Computed values

compound  symmetry  case  method  remark  result
(2×2) adatom and rest-atom reconstruction of bare Si(111)  -  C atom (bonded to 2 H, O and C) of intact adsorbed EtOH, adsorbed at a surface density of 0.65 × 10¹⁴ per cm²  PBEsol ΔSCF on r2SCAN+rVV10 geometries  the real surface's full reconstruction is left out; less sure, as electrons probably drifted into a level that the hole pulls down  C 1s core ionization energy (relative to the vacuum level of the surface with no adsorbate, calibrated using one experimental peak) 292.38 eV
acid hydrolysis of the Hf–N bond by aqueous H3O⁺ in the HfF3-NHHf(OH)3 cluster model of an oxidized hafnium nitride surface  -  hydrolysis reaction, 3 additional explicit waters, etchant concentration 1 mol/L  ωB97M-V/SMD//B3LYP-D4  this method missed its lab check; the metal has fewer neighbors than in many solids, so may react far more easily than its film; the metal may hold too few waters; ωB97M-V's barriers on metals are below measured ones; forms with a further bridge, which can be much lower, were left out  effective activation Gibbs energy at 25 °C (maximum rise above the lowest preceding minimum, reactants included) 74.3 kJ mol⁻¹; log10(k_Eyring/s⁻¹) per bond at 25 °C with 1 mol/L etchant -0.2
2×1-reconstructed Si0.5Ge0.5(100) with one H on each dimer atom, modified by adding O at 6.5 per nm²  -  recoil ejection of O from the surface, outward normal recoil of O (1 O-Ge, 1 O-Si surface bonds, depth 1.23 Å below the top atom), cell area 1.22 nm², 0 K  HSE06 on r2SCAN geometries  not checked against measurements  frozen-geometry removal energy E_rem of neutral O 7.75 eV
cubic Ge  Fd-3m, no. 227  Ge-site Mn impurity at the 30-degree Shockley partial dislocation, Burgers vector 1/6⟨112⟩, line along ⟨110⟩, glide plane (111), core structure: glide set, with its core atoms paired along the line, one defect per 16.1 Å of line  r²SCAN  this method missed its lab check in Si  binding energy to the dislocation (positive = attractive) for a mid-gap Fermi level, charge state -1 at the core and -2 in the bulk 1.03 eV; dislocation binding energy of the defect with charge -1, positive if attractive 0.91 eV
pristine Al(111)  -  C atom (in C2H4; bonded to 2 H and C, and to Al of the surface; one of 2 alike) of the adsorbed product of the step Et* → CH2=CH2* + H* (earlier: Et is adsorbed alone), adsorbed at a surface density of 0.91 × 10¹⁴ per cm²  r2SCAN+rVV10  the product may have lower forms  bonded C–H distance 1.09 Å; d_C-C 1.53 Å; r(C_ads–Al_surf) 2.03 Å; vertical position with respect to the top non-H surface atom prior to adsorption 2.3 Å
amorphous Ga-Zn oxide (Ga:Zn = 1:1)  -  interstitial H (charge -1; with two electrons trapped on metals)  r²SCAN  not checked against measurements; a learned potential made the glass; without the cell's charged background, about 0.2 eV higher per unit of positive charge; with the core hole its sign may differ; some sites may ionize in a larger cell; most sites include a lasting rearrangement of the glass  initial-state ΔE_B(O 1s) (mean for non-hydroxyl O within 4 Å of the defect, referenced to the same atoms in the defect-free cell, averaged over 33 sites) -0.05 eV; initial-state O 1s ⟨E_B(with defect) − E_B(without defect)⟩ over the same non-OH O atoms within 4 Å of the defect (minimum of 33 sites) -0.26 eV; initial-state chemical shift of the O 1s binding energy (average for O up to 4 Å from the defect, OH groups excluded, relative to their own defect-free values, upper end of the range over 33 sites) 0.21 eV
amorphous indium gallium zinc oxide with an atomic ratio of In:Ga:Zn = 3:2:1  -  O atom (bonded to 3 In and 1 Zn; to 3 In and 2 Zn without the defect; 2.19 Å from the defect) at an O vacancy holding one H (charge +1; as H on metal; the missing O was bonded to 2 In, 1 Ga and 1 Zn; nearest metals Ga at 1.8 Å, Zn at 2.1 Å, In at 2.2 Å, In at 2.5 Å and In at 3.4 Å)  LAK on r2SCAN geometries  such values missed their lab check; a learned potential made the glass  C_Q(¹⁷O) -3.16 MHz
hexagonal La2O3  P-3m1  Si on La's site next to a vacancy of O, charge +2, spin 1/2, on the O site with 6 La at a mean 2.73 Å, about Cs symmetry, nucleus: La with 6 O at 2.35 to 2.71 Å, with the most spin  HSE  the isotropic part lacks core polarization  ¹³⁹La isotropic hyperfine coupling constant 258 MHz; lanthanum-139 axial hyperfine parameter b (with A∥ = a + 2b) 32.6 MHz
(V_O + 2F) defect near the interface of orthorhombic Hf0.5Zr0.5O2(100) on an amorphous Al2O3 layer  -  0.0 Å into the a-Al2O3 from interface 1  r²SCAN  one site in one model; a lower electronic state wasn't relaxed; not checked against measurements  E_bind(2 F) referenced to free atoms, positive for binding, q = -2 for both initial and final states 12.47 eV
cubic Sc2O3  Ia-3  Mg on Sc's site next to N on O's site, charge +3, C1 symmetry, local vibrational mode: the 2nd highest of 2, an asymmetric O-N-O stretch  r²SCAN  its lab check passed, but had no case like this  harmonic vibrational frequency 909 cm-1; localised-mode wavenumber in the harmonic approximation for ¹⁵N rather than ¹⁴N on the defect's N site 891 cm-1; harmonic frequency ω with an O atom 1.39 Å away from the defect's N labeled as ¹⁸O instead of ¹⁶O 894 cm-1
(101) surface of α-cristobalite SiO2 with a single-silanol density of 4.9 nm⁻²  -  surface O atom (bonded to H and Si, and to Al of the adsorbate; 0.2 Å above the adsorbate-free surface's top heavy atom) beside intact adsorbed Al(tBu)3, adsorbed at a surface density of 0.61 × 10¹⁴ per cm²  r2SCAN ΔSCF on r2SCAN+rVV10 geometries  its lab check passed, but had no case like this  O 1s core ionization energy (relative to the vacuum level of the surface with no adsorbate, calibrated using one experimental peak) 539.29 eV; XPS chemical shift of O 1s from the substrate component 1.32 eV; O 1s CLS in the initial-state approximation, relative to the substrate peak 1.27 eV; final-state term of ΔE_B(O 1s) relative to the substrate peak 0.05 eV
bare (10-10)-oriented GaN surface  -  ordered monolayer of the carboxylic acid C13H10O2 (R-COOH → RCOO* + H*, R = biphenyl-4-yl, H* on a surface anion), molecules packed at 2.43 per nm², 2 to a cell  BEEF-vdW on rev-vdW-DF2 geometries  not checked against measurements  monolayer formation energy per molecule from the uncoated substrate and the vapor (negative values favorable) -3.62 eV
CH3CHOH adsorbate on Rh(111) predosed with 1.3 hfac per square nanometre  -  1.57 nm² cell, hfac: hexafluoroacetylacetonate  r2SCAN+rVV10//rev-vdW-DF2  the same calculation in rev-vdW-DF2 missed its lab check on clean surfaces; the slab's lower magnetic state isn't used  energy of formation from CH4(g), H2O(g) and H2(g) 1.00 eV
baddeleyite-type HfO2  -  interstitial Ir atom (Ir_i), charge 0, spin 1/2, about C1 symmetry, nucleus: Ir with 4 O at 2.07 to 2.47 Å and 4 Hf at 2.51 to 2.83 Å, part of the defect and with the most spin  PBEsol on HSE06 geometries  this charge is never the stable one  net spin within the atom's Voronoi cell 0.498 electrons
amorphous indium gallium zinc oxide with an atomic ratio of In:Ga:Zn = 1:3:6  -  Zn atom (bonded to 4 O; 3.54 Å from the defect) at an O vacancy (charge +2; the missing O was bonded to 1 In and 3 Zn; nearest metals Zn at 2.2 Å, Zn at 2.2 Å, Zn at 2.3 Å, In at 2.4 Å and Zn at 3.0 Å)  HSE06 on r2SCAN geometries  such values missed their lab check; a learned potential made the glass; includes a lasting rearrangement of the glass  zinc-67 quadrupolar coupling C_Q 13.8 MHz
reaction 2 Co(iPr-amd)2(g) + 1/2 Si2Cl6(g) → Co2Si(s) + 7/2 CH3CH(CH3)NC(CH3)NC(CH3)CH3(g) + CH3CHCH2(g) + 1/2 CH3CN(g) + 3 HCl(g) + 1/2 NH3(g)  -  iPr-amd: N,N'-diisopropylacetamidinate  optB88-vdW//rev-vdW-DF2  this method missed its lab check, putting depositions too far uphill  E_elec(products) − E_elec(reactants) 3.05 eV; reaction free energy at 200 °C with each gas at 1 bar -2.53 eV; reaction free energy at 300 °C with each gas at 1 bar -3.55 eV; reaction free energy at 400 °C with each gas at 1 bar -4.57 eV
reaction cyclo[CH2CH2CH2CH2CH]* → cyclo[CH2CH2CH2CHCH]* + H* on Al-terminated Ni2Al3(10-11)  -  -  r2SCAN+rVV10//rev-vdW-DF2  not checked against measurements  surface reaction energy ΔE, each adsorbate in its own cell -0.23 eV
amorphous indium-gallium oxide (3:1 In:Ga)  -  O atom (bonded to 2 In and 1 Ga; 2.73 Å from the defect) at an O vacancy (charge +2; the missing O was bonded to 3 In; nearest metals In at 2.5 Å, In at 2.6 Å, In at 2.9 Å, Ga at 3.1 Å and In at 3.2 Å)  r²SCAN  not checked against measurements; a learned potential made the glass; includes a lasting rearrangement of the glass; without the cell's charged background, about 0.2 eV higher per unit of positive charge; with the core hole its sign may differ  initial-state O 1s core-level binding energy shift relative to the O average in the defect-free film -0.04 eV; initial-state O 1s core-level shift (CLS) from the same atom's binding energy in the pristine structure 0.26 eV
pristine Co(0001)  -  ordered monolayer of the phosphonic acid C12H11O3P (R-PO(OH)2 → RPO3H* + ½ H2, R = biphenyl-4-yl), molecules packed at 4.76 per nm², 2 to a cell  rev-vdW-DF2  -  number of adsorbate–surface bonds averaged over the molecules 3 per molecule; bond length ⟨r(O_mol–Co_surf)⟩ 2.12 Å
chemisorbed N on stepped Ru(10-15)  -  1.0 N atoms per nm², energetically preferred site  BEEF-vdW on rescaled rev-vdW-DF2 geometries  the same calculation in rev-vdW-DF2 missed its lab check on pure metals  E_ads(N) vs. NH3(g) − 3/2 H2(g) (exothermic if < 0) -0.29 eV
F out-diffusion at Al-terminated Al3Ti(110)  -  1.4 F atoms/nm², from the lowest-energy site at a depth of 2.15–5 Å to the lowest-energy site within 2.15 Å below the surface  r2SCAN+rVV10 on rescaled rev-vdW-DF2 geometries  not checked against measurements  overall activation barrier E_a (not ZPE-corrected) 0.05 eV
near-interface O vacancy in Al2O3/4H-SiC(0001)  -  0.8 Å into a-Al2O3 from interface 1, Al2O3/4H-SiC(0001) (Si face)  HSE  one site in one model; includes a wider rearrangement of the stack; a lower structure may be missing; this method missed its lab check  Fermi level above the 4H-SiC VBM at which charge states +2 and 0 have equal formation energy 1.13 eV
a-InGaZnO4 at a low density of 5.24 g/cm³  -  O atom (of those within 4 Å) whose 1s level changes most at an O vacancy (charge 0)  LAK with a full core hole on r2SCAN geometries  such values missed their lab check; a learned potential made the glass; some sites aren't minima in HSE06; some sites include a lasting rearrangement of the glass  mean O K-edge absorption centroid energy of the 4 O atoms bonded to 1 Ga and 2 Zn (window 528–548 eV, broadening 1 eV, energy scale calibrated to the measured peak of ZnO) 538.56 eV; mean O K-edge absorption centroid energy of the 3 O atoms bonded to 1 Ga and 3 Zn (window 528–548 eV, broadening 1 eV, energy scale calibrated to the measured peak of ZnO) 538.71 eV; mean O K-edge absorption centroid energy of the 5 O atoms bonded to 1 In and 2 Ga (window 528–548 eV, broadening 1 eV, energy scale calibrated to the measured peak of ZnO) 538.56 eV; mean O K-edge centroid energy for O bonded to 1 In, 1 Ga and 1 Zn (8 sites, 528–548 eV window, 1 eV broadening, calibrated against the experimental ZnO peak) 538.50 eV; chemical shift of the O K-edge NEXAFS onset from the same atom's defect-free value, mean across 33 sites -0.23 eV; defect-induced shift of the O K-edge XAS onset for the same atom (lowest of 33 sites) -1.02 eV
a shorted capacitor of polar (Pca21) Hf0.5Zr0.5O2 (111) between Pt(111) electrodes  -  6 cation planes thick, ordered alloy, fcc Pt strained to fit the film, abrupt single-domain model, polarization counted from cubic fluorite, with 1 O removed for each outermost cation at its top interface, polarized toward the top interface  LDA on r2SCAN+rVV10 geometries  the same calculation in HSE06 missed its lab check; an electrode reconstructed; the film became polar in the plane at an interface  electron barrier height for polarization directed away from the interface 1.85 eV; electron Schottky barrier height with polarization pointing toward the interface 0.98 eV; p-type Schottky barrier with polarisation pointing away from the interface 2.08 eV; hole Schottky barrier height with polarization pointing toward the interface 2.95 eV
a regular N atom near the interface of nitrided SiO2 on the polar faces of 4H-SiC  -  1.0 Å into the 4H-SiC from interface 2, the C face, (000-1), of 4H-SiC against nitrided SiO2, total charge +1, reaction: H in a bond of the channel → H on the interface's N  r²SCAN  one path at one site in one model; the reactants have a lower arrangement; only H's modes are counted; not checked against measurements  change in forward barrier height due to zero-point energy, for hydrogen -0.110 eV; ZPE correction to the forward barrier (D) -0.078 eV; ZPVE correction to the reverse reaction barrier with H -0.175 eV; zero-point energy correction to the reverse barrier for deuterium -0.124 eV; ΔE_ZPE (reaction, H) 0.064 eV; difference in zero-point energy between products and reactants, with deuterium 0.045 eV
transition state for diffusion of S into the Al-terminated γ-TiAl(110) surface  -  indices of the four-atom cell, 1.5 S atoms/nm², between its most stable site on the surface and that up to 2.15 Å deep  rev-vdW-DF2  the saddle leads to a state with a displaced host atom  maximum host-atom displacement Δr_max 2.53 Å; lattice distortion energy of the host 3.39 eV
Cl_ad on the (0001) face of Ti  -  1.9 Cl atoms per nm², energetically preferred site  RPBE on rescaled rev-vdW-DF2 geometries  the same calculation in rev-vdW-DF2 missed its lab check on pure metals; magnetic, but relaxed without spin  Cl adsorption energy relative to gas-phase HCl − ½ H2, negative when exothermic -2.42 eV
C on O's site near the interface of amorphous Al2O3 on amorphous InGaZnO4  -  6.9 Å into the amorphous InGaZnO4 from interface 1  HISS  one site in one model; a metastable level in HSE06; includes a wider rearrangement of the stack; an unsure charge correction; the same calculation in HSE06 missed its lab check  (+5/+4) charge transition level above the a-InGaZnO4 VBM 2.15 eV
perovskite KNbO3  -  (111) film at +2% biaxial strain, space group Cm, pseudocubic axes a ≤ b ≤ c, single domain at 0 K and fixed strain  LDA  the same calculation in r2SCAN+rVV10 missed its lab check; the cell is polar, so this may be a frozen ferroelectric's response; r2SCAN+rVV10 missed a lab check of how strain shifts anatase's soft mode  out-of-plane induced polarization at 1 MV/cm (softer sense) 4.18 μC/cm²; energy stored per unit volume at a through-thickness field of 1 MV/cm of the softer polarity 2.08 J/cm³
reaction Ir(cod)(Cp)* + O* → Ir(Cp)* + cyclo[CH(O)CH2CH2CHCHCH2CH2CH]* on Ir(100)  -  cod: 1,5-cyclooctadiene  r2SCAN+rVV10//rev-vdW-DF2  this method puts whole depositions too far uphill  surface reaction energy ΔE, each adsorbate in its own cell -3.22 eV
decomposition of surface-bound SiH3Cl to surface-bound SiH2Cl and H on Si-terminated IrSi(011) (b < a < c) bearing an Cl precoverage of 8.9 per nm²  -  1.57 nm² of surface per periodic cell  rev-vdW-DF2  this method missed its lab check on clean surfaces' barriers; the saddle has no imaginary mode on a rigid slab; any barrier to entering the layer is left out; DFT didn't follow the whole path  E_TS relative to the gas-phase reactant 0.22 eV
Ta/Cu(110) (single adatom, 1.5% biaxial compression)  -  -  r2SCAN+rVV10  -  d_min(adatom–Cu) at the saddle point of the lowest-energy hopping path 2.44 Å; z_TS − z_top(clean) for the lowest-barrier hop 1.04 Å; Bader charge at the saddle point for the most favorable hop 0.80 e; adatom spin moment magnitude (Hirshfeld) at the lowest-barrier hopping saddle point 0.65 μ_B